Computed values

| formula | space group | functional | remark | specific surface energy [J m-2] |
|---|---|---|---|---|
| CaCu2O4(211) surface | I41/a | r²SCAN+U+rVV10 | may be polar | 1.6 |